First-principles data

* ScIn₂Al₃Mg₃O₁₂ in Cm: SevenNet-0 (machine-learned potential) bulk modulus 154 GPa
* ordered In₀.₅Al₀.₅P in Cm: GFN1-xTB (tight binding) volume 23.7 Å³ per atom
* yttrium orthophosphate (YPO₄), slab cut parallel to the (100) plane, ca. 10 Å thick, outermost oxygen exchanged for sulfur: DFT (LDA) electron affinity 2.74 eV
* ordered GaAs₀.₅Sb₀.₅ in R3m, (11-20) surface plane, 4.2 Å slab: DFT-r2SCAN (remark: doubtful: it includes the strain energy of another functional's geometry) surface energy 0.46 J/m²
* CuPt-ordered Ga₀.₅Al₀.₅As in R3m, (11-20) surface plane, 10.2 Å slab: HSE06@PBE calculated band gap 1.43 eV
* HfNbC₂ in P-6m2, (11-20) surface plane, 4.8 Å slab: DFT-PBEsol work function 3.77 eV
* FeNiB₂ in Amm2, substitutional Co on the Ni site, 1 of 6 replaced: DFT-PBEsol (remark: doubtful: it includes the strain energy of another functional's geometry) substitution energy -0.30 eV
* Ti₂W₃ in C2/m, (100) surface plane, 12.9 Å slab: DFT-PBE density of states within about 0.2 eV of the Fermi level 1.178 states/eV per atom
* CuAl2-type Ta₂Ni in I4/mcm, (101) surface plane, 3.8 Å slab: DFT-PBE (remark: doubtful: it includes the strain energy of another functional's geometry) surface energy 2.93 J/m²
* hexagonal germania, (0001) surface plane, 5.8 Å slab: rev-vdW-DF2 surface energy 1.73 J/m²
* Ta6CN2 in P312: DFT-PBE density of states within about 0.4 eV of the Fermi level 0.315 states/eV per atom, shear modulus (Hill average) 152.2 GPa, Young's modulus (Hill average) 386.5 GPa, highest zone-centre vibration of the computed cell 675.8 cm⁻¹, energy of mixing from Ta2N and Ta2C in the P-31m structure -28.75 meV/atom
* YSc₂N₃ in C2/m, substitutional Cd on the Sc site (site 1 of 3), 1 of 8 replaced: DFT-PBE substitution energy 5.95 eV
* CoPd₃Ni₂ in C2/m: EAM (force field) (remark: without LO-TO splitting) top optical phonon 259 cm⁻¹
* molybdenum phosphide (MoP) in P-6m2, (11-20) surface plane, 9.6 Å slab: PET-OMat-S (machine-learned potential) surface energy 2.29 J/m²
* CuZn in R-3m, Al substituting for Zn, 1 in 16: DFT-PBEsol substitution energy -0.17 eV
* HfSiC₂ in R3m, substitutional N on the C site (next to 1 Hf and 3 Si), 1 of 14 replaced: DFT-PBE (remark: doubtful: it includes the strain energy of another functional's geometry) substitution energy -0.95 eV
* SnGe4C in P3m1: PET-MAD-S 1.6 (machine-learned potential) energy of formation 0.54 eV per atom
* ordered InAs₀.₅Sb₀.₅ in R-3m: DFT (LDA) density of states within about 0.2 eV of the Fermi level 0.557 states/eV per atom, mean Fermi velocity 8.050 10⁵ m/s
* Mo₆PtAl in Pm-3, neutral C interstitial, 32-atom host supercell, chemical potentials taken from the elemental phases: DFT-PBE defect formation energy 2.18 eV
* niobium monoxide (NbO) in Pm-3m: DFT-PBE density of states within about 0.4 eV of the Fermi level 0.387 states/eV per atom
* Co₂HfSi₂ in I4/mmm, (100) surface plane, 3.7 Å slab: DFT-PBEsol mean distance to the nearest neighbour 2.303 Å, distance between the film's outermost nuclei 2.495 Å, shortest distance between two atoms 2.207 Å
* Pt2CuAl6 in P-3m1, neutral Cu vacancy, 36-atom cell, from the pure elements: PET-OMAD-S (machine-learned potential) defect formation energy 1.48 eV
* In₂NP in P3m1, (11-20) surface plane, 3.9 Å slab: DFT-PBE mean distance to the nearest neighbour 2.173 Å, distance between the film's outermost nuclei 3.028 Å, shortest distance between two atoms 2.063 Å
* K3NaSe2O6 in P-3: SevenNet-l3i5 (machine-learned potential) shear modulus (Hill average) 9.67 GPa, Young's modulus (Hill average) 26.05 GPa, elastic constant C11 49.18 GPa, elastic constant C12 27.89 GPa, elastic constant C13 14.36 GPa, elastic constant C33 45.57 GPa
* TiTaSi₄ in Amm2: vdW-DF-cx (remark: doubtful: it includes the strain energy of another functional's geometry) energy of formation -0.47 eV per atom
* ordered Ge₀.₅Si₀.₅O₂ in P2₁/c, neutral missing Si atom, 36-atom host supercell, chemical potentials taken from the elemental phases: MACE-MPA-0 (machine-learned potential) defect formation energy 13.53 eV
* As₄P₃I₃, two-dimensional structure: HSE06@PBE (remark: doubtful) ionization potential 5.59 eV
* HfC in I4/mmm, P substituting for C, under +1% of biaxial strain in the (001) plane, 25% P: LAK density of states within about 0.4 eV of the Fermi level 0.167 states/eV per atom
* α-BeCl2 in Ibam, Se substituting for Cl, 25% Se: HSE06@PBE calculated widest gap near the Fermi level 3.937 eV, calculated gap between filled and empty levels 1.938 eV, net spin moment of the cell 1 μB, largest spin moment on one atom 0.368 μB
* ordered HfSe₀.₅Te₁.₅ in P3m1, neutral missing Hf atom (next to 3 Se and 3 Te), 24-atom host supercell, chemical potentials taken from the elemental phases: PBE+D3(BJ) defect formation energy 3.79 eV
* TiVSi₄ in P2/c, (001) surface plane, 8.1 Å slab: DFT-PBE mean distance to the nearest neighbour 2.470 Å, distance between the film's outermost nuclei 7.173 Å, shortest distance between two atoms 2.408 Å
* cubic zirconium mononitride, (001) surface plane, 4.6 Å slab: DFT (LDA) (remark: doubtful: it includes the strain energy of another functional's geometry) surface energy 1.86 J/m²